Calculated properties

According to SCAN+rVV10, Ga₄As₃N (Pm3̄m, #221) (remark: doubtful: it includes the strain energy of another functional's geometry) has an energy of mixing from GaN and GaAs in the Fm-3m structure of 368.8 meV/atom.
According to DFT-r2SCAN, Ga8As5N3 (I4/mmm) (remark: doubtful: the cell and its end members may not have kept one structure) has an energy of mixing from GaN and GaAs in the Fm-3m structure of 438.2 meV/atom.
At the DFT-HSE06 level, Ga₈AsN₇ (Fm3̄m, #225) (remark: doubtful: it includes the strain energy of another functional's geometry) shows an energy of mixing from GaN and GaAs in the Fm-3m structure of 310.6 meV/atom.